formula & theory & remark & result \\
\hline
β-In0.25Ga1.75O3/β-Al0.25Ga1.75O3 on β-Ga2O3(−201) & a dielectric-dependent hybrid+SOC & this method failed a lab check: barrier for holes & valence band discontinuity ΔE_v (positive if higher in β-In0.25Ga1.75O3) 0.167 eV \\
ZnS0.5Te0.5/AlP0.6875Sb0.3125 on GaAs(110) & HSE06+SOC & - & valence band discontinuity ΔE_v (positive if higher in ZnS0.5Te0.5) -0.441 eV; calculated energy gap of ZnS0.5Te0.5 2.20 eV; calculated energy gap of AlP0.6875Sb0.3125 1.41 eV \\
Ga0.375Al0.625N/Ga0.875In0.125N interface, (0001) orientation, at the in-plane lattice constant of Ga0.375Al0.625N & HSE06+SOC & this method failed a lab check: barrier for holes & valence band discontinuity ΔE_v (positive if higher in Ga0.375Al0.625N) -0.714 eV \\
GaSb0.625P0.375/AlP interface, (110) orientation, at the in-plane lattice constant of GaAs & HSE06+SOC & - & valence band discontinuity ΔE_v (positive if higher in GaSb0.625P0.375) 1.58 eV; calculated energy gap of AlP 2.05 eV \\
Ge/Zn0.25Mg0.75S on GaAs(110) & HSE06+SOC & - & valence band discontinuity ΔE_v (positive if higher in Ge) 2.98 eV; calculated energy gap of Ge 0.711 eV; calculated energy gap of Zn0.25Mg0.75S 3.98 eV \\
AgNbO3/KNbO3 interface, (001) orientation, at the in-plane lattice constant of Ba0.5Pb0.5TiO3 & a dielectric-dependent hybrid+SOC & - & valence band discontinuity ΔE_v (positive if higher in AgNbO3) 0.670 eV; calculated energy gap of AgNbO3 2.27 eV; calculated energy gap of KNbO3 2.93 eV \\
BiGaO3/NaSbO3 interface, (001) orientation, at the in-plane lattice constant of LSAT & a dielectric-dependent hybrid+SOC & - & valence band discontinuity ΔE_v (positive if higher in BiGaO3) 1.78 eV; calculated energy gap of BiGaO3 3.34 eV; calculated energy gap of NaSbO3 3.63 eV \\
NaSbO3/AgSbO3 on LSAT(001) & a dielectric-dependent hybrid+SOC & - & valence band discontinuity ΔE_v (positive if higher in NaSbO3) -1.50 eV; calculated energy gap of NaSbO3 3.63 eV; calculated energy gap of AgSbO3 1.09 eV \\